First-principles data

Within r2SCAN+SOC, SnSc₂N (P6₃/mmc) is found to have a density of states within about 0.2 eV of the Fermi level of 0.303 states/eV per atom.
A substitutional Cl impurity at the Te site (ClTe) in ordered W₀.₇₅Mo₀.₂₅Se₁.₅Te₀.₅ (Cm) (sublattice concentration 1/4) was studied in r2SCAN+rVV10, where its substitution energy equals -0.2 eV.
A substitutional Cd impurity at the Tl site (CdTl) (site 1 of 4) in Tl₄SiS₄ (Cc) (sublattice concentration 1/16) was studied in hybrid DFT (HSE06), where its calculated widest gap near the Fermi level equals 1.151 eV, its calculated gap between filled and empty levels equals 0.721 eV, its net spin moment of the cell equals 1 μB and its largest spin moment on one atom equals 0.158 μB. When undoped Tl4SiS4 (phase not stated) is measured, the band gap is 2.2 eV.
Within HISS, PdIrSi₂(110) (P2₁/m) (slab thickness = 8.8 Å) is found to have a density of states within about 0.2 eV of the Fermi level of 0.286 states/eV per atom.
Within PBEsol+DMFT, F substituting for P in MoP (P-6m2) (25% F) is found to have a largest lasting moment of a d shell in the paramagnet of 0.144 μB and a largest instantaneous moment of a d shell of 1.775 μB.
Within DFT (r2SCAN), ordered PbS₀.₅Se₀.₅(100) (Fmmm) (slab thickness = 10.6 Å) is found to have a surface energy of 0.5 J/m2.
Within hybrid DFT (HSE06), AuMg₂Ba(11-20) (R3m) (slab thickness = 4.8 Å) (remark: doubtful: it includes the strain energy of another functional's geometry) is found to have a surface energy of 0.5 J/m2.
Al₂Ni₂PtRu(110) (P4mm) (slab thickness = 5.9 Å) was studied in DFT (PBEsol), where its density of states within about 0.2 eV of the Fermi level equals 0.930 states/eV per atom.
A neutral missing Ta atom (VTa) (site 1 of 3) in MoW₃Ta₃ (Cm) (simulation box of 28 atoms) was studied in hybrid DFT (HSE06), where its density of states within about 0.4 eV of the Fermi level equals 0.554 states/eV per atom.
Within optB88-vdW, GaIr₂TiLa(100) (I-4m2) (slab thickness = 4.1 Å) (remark: doubtful: it includes the strain energy of another functional's geometry) is found to have a surface energy of 1.8 J/m2.
A thin film exposing the (10-11) face of Zn₂Sr (~14 Å thick, outermost Sr replaced by Eu) was studied in DFT (PBEsol), where its work function equals 2.9 eV.
Within BEEF-vdW, Pt₂SnS₂Se₄ (Cm) is found to have a calculated widest gap near the Fermi level of 0.586 eV and a calculated gap between filled and empty levels of 0.586 eV.